Calculated properties

r2SCAN-D4//ωB97X-D3(BJ) predicts that SiOF⁻ formation by electron attachment to gas-phase SiOFBr with loss of a neutral bromine atom (remark: not checked against measurements) has an E_th (thermochemical, 0 K) of 0.95 eV.

PBE0-D3(BJ)//ωB97X-D3(BJ) gives the gas-phase dissociative ionization e⁻ + InCpMe2 → InCpMe⁺ + CH3 + 2 e⁻ (remark: not checked against measurements) an E_th (thermochemical, 0 K) of 8.27 eV.

B2GP-PLYP-D3(BJ)//ωB97X-D3(BJ) predicts that the gas-phase ion-pair formation e⁻ + SiH2(OMe) → SiH2⁻ + OCH3⁺ (rearranged) + e⁻ (remark: not checked against measurements) has an E_th (thermochemical, 0 K) of 9.95 eV.

CCSD(T)//ωB97X-D3(BJ) predicts that the gas-phase dissociative electron attachment e⁻ + Bi(SiH3)3 → Bi(SiH3)2⁻ + SiH3 (remark: not checked against measurements) has an E_th (thermochemical, 0 K) of 0.28 eV.

r2SCAN-D4//ωB97X-D3(BJ) gives the gas-phase dissociative electron attachment e⁻ + Mg(NH2)(NEt2) → Mg(NH2) + NEt2⁻ (remark: not checked against measurements) an E_th (thermochemical, 0 K) of 2.17 eV.

B2GP-PLYP-D3(BJ)//ωB97X-D3(BJ) predicts that the gas-phase dissociative ionization e⁻ + GeCp2 → GeCp + Cp⁺ + 2 e⁻ (remark: not checked against measurements) has an E_th (thermochemical, 0 K) of 11.07 eV.

CCSD(T)//ωB97X-D3(BJ) gives the gas-phase dissociative ionization e⁻ + SbH2Me → SbHMe + H⁺ + 2 e⁻ (remark: not checked against measurements) an E_th (thermochemical, 0 K) of 16.39 eV.

B2GP-PLYP-D3(BJ)//ωB97X-D3(BJ) predicts that the gas-phase dissociative electron attachment e⁻ + PMe2(OtBu) → PMe(OtBu) + CH3⁻ (remark: not checked against measurements) has an E_th (thermochemical, 0 K) of 2.98 eV.

r2SCAN-D4//ωB97X-D3(BJ) predicts that the gas-phase ion-pair formation e⁻ + AlPhCl → AlPh⁺ + Cl⁻ + e⁻ (remark: not checked against measurements) has an E_th (thermochemical, 0 K) of 7.69 eV.

r2SCAN-D4//ωB97X-D3(BJ) predicts that the EI fragmentation of gaseous Pd(PF₃) to Pd⁺ (Pd(PF₃) + e⁻ → Pd⁺ + PF₃ + 2e⁻) (remark: not checked against measurements) has an E_th (thermochemical, 0 K) of 10.77 eV.

r2SCAN-D4//ωB97X-D3(BJ) predicts that the H⁺ + Ti + 2e⁻ channel in the electron ionization of gas-phase TiH (remark: not checked against measurements; a ground state's spin is unsure) has an E_th (thermochemical, 0 K) of 16.59 eV.

ωB97M-V//ωB97X-D3(BJ) gives the gas-phase dissociative electron attachment e⁻ + c-C3H6 → C3H5 (SMILES [CH]1CC1) + H⁻ (parent molecule: cyclopropane) (remark: not checked against measurements) an E_th (thermochemical, 0 K) of 3.85 eV.

CCSD(T)//ωB97X-D3(BJ) predicts that dissociative electron ionisation of isolated Cd(OH) (products: Cd, OH⁺, 2 e⁻) (remark: not checked against measurements) has an E_th (thermochemical, 0 K) of 14.24 eV.

r2SCAN-D4//ωB97X-D3(BJ) gives the gas-phase ion-pair formation e⁻ + Co(allyl)(CO)2 → Co(CO)2⁺ + allyl⁻ + e⁻ (remark: not checked against measurements) an E_th (thermochemical, 0 K) of 9.79 eV.

ωB97M-V//ωB97X-D3(BJ) predicts that the gas-phase dissociative electron attachment e⁻ + ReO(NMe2) → Re(NMe2) + O⁻ (remark: not checked against measurements) has an E_th (thermochemical, 0 K) of 5.27 eV.

PBE0-D3(BJ)//ωB97X-D3(BJ) predicts that the gas-phase ion-pair formation e⁻ + SiMeEt → SiMe⁺ + C2H5⁻ + e⁻ (remark: not checked against measurements) has an E_th (thermochemical, 0 K) of 10.35 eV.

r2SCAN-D4//ωB97X-D3(BJ) gives the gas-phase dissociative ionization e⁻ + AlPhCl → AlCl⁺ + Ph + 2 e⁻ (remark: not checked against measurements) an E_th (thermochemical, 0 K) of 10.97 eV.

B2GP-PLYP-D3(BJ)//ωB97X-D3(BJ) gives the gas-phase dissociative ionization e⁻ + Ru(C4H6)(CO)3 → Ru(C4H6)(CO)2⁺ + CO + 2 e⁻ (ligand: butadiene) (remark: not checked against measurements) an E_th (thermochemical, 0 K) of 9.26 eV.

B2GP-PLYP-D3(BJ)//ωB97X-D3(BJ) gives dissociative electron attachment to gas-phase FeF(CO) producing FeF⁻ and CO (remark: not checked against measurements; spin-contaminated) an E_th (thermochemical, 0 K) of 0.15 eV.

CCSD(T)//ωB97X-D3(BJ) predicts that dissociative electron attachment to gas-phase CF₃CHO producing CF₃⁻ and HCO (parent molecule: trifluoroacetaldehyde) (remark: not checked against measurements) has an E_th (thermochemical, 0 K) of 1.77 eV.

PBE0-D3(BJ)//ωB97X-D3(BJ) predicts that the gas-phase DEA reaction CHFBr + e⁻ → CHF + Br⁻ (remark: not checked against measurements) has an E_th (thermochemical, 0 K) of -0.15 eV.

ωB97M-V//ωB97X-D3(BJ) predicts that GeHI₂⁺ formation from gas-phase GeHI₃ (e⁻ + GeHI₃ → GeHI₂⁺ + I + 2e⁻) (remark: not checked against measurements) has an E_th (thermochemical, 0 K) of 10.06 eV.

ωB97M-V//ωB97X-D3(BJ) predicts that the reaction TaF(NH₂)(g) + e⁻ → TaF⁺(g) + NH₂(g) + 2e⁻ (remark: not checked against measurements; a ground state's spin is unsure) has an E_th (thermochemical, 0 K) of 12.24 eV.

CCSD(T)//ωB97X-D3(BJ) gives RuI(CO)⁺ formation from gas-phase RuI₂(CO) (e⁻ + RuI₂(CO) → RuI(CO)⁺ + I + 2e⁻) (remark: not checked against measurements; includes a large, rough spin-orbit shift) an E_th (thermochemical, 0 K) of 10.49 eV.

r2SCAN-D4//ωB97X-D3(BJ) predicts that the process MoH₂F₂(g) + e⁻ → MoH₂F⁺(g, rearranged) + F(g) + 2e⁻ (remark: not checked against measurements; a ground state's spin is unsure) has an E_th (thermochemical, 0 K) of 13.88 eV.

CCSD(T)//ωB97X-D3(BJ) gives dissociative electron ionisation of an isolated SeO₂ molecule giving neutral SeO, O⁺ and 2 outgoing electrons (remark: not checked against measurements) an E_th (thermochemical, 0 K) of 17.73 eV.

ωB97M-V//ωB97X-D3(BJ) gives the gas-phase dissociative electron attachment e⁻ + AuMe3(PMe3) → AuMe3⁻ + PMe3 (remark: not checked against measurements) an E_th (thermochemical, 0 K) of 0.59 eV.

CCSD(T)//ωB97X-D3(BJ) predicts that the gas-phase dissociative electron attachment e⁻ + TaMe5 → TaMe4⁻ + CH3 (remark: not checked against measurements) has an E_th (thermochemical, 0 K) of 2.17 eV.

CCSD(T)//ωB97X-D3(BJ) gives the gas-phase DEA reaction SnClBr₃ + e⁻ → SnClBr₂ + Br⁻ (remark: not checked against measurements) an E_th (thermochemical, 0 K) of -0.27 eV.

ωB97M-V//ωB97X-D3(BJ) gives the gas-phase ion-pair formation e⁻ + AlMe(nPr) → Al(nPr)⁺ + CH3⁻ + e⁻ (remark: not checked against measurements) an E_th (thermochemical, 0 K) of 9.05 eV.

PBE0-D3(BJ)//ωB97X-D3(BJ) predicts that the gas-phase dissociative ionization e⁻ + RuCp(allyl)(CO) → RuCp(CO)⁺ + allyl + 2 e⁻ (remark: not checked against measurements) has an E_th (thermochemical, 0 K) of 10.03 eV.

B2GP-PLYP-D3(BJ)//ωB97X-D3(BJ) predicts that the gas-phase dissociative ionization e⁻ + Zn(NEtMe) → Zn⁺ + NEtMe + 2 e⁻ (remark: not checked against measurements) has an E_th (thermochemical, 0 K) of 9.73 eV.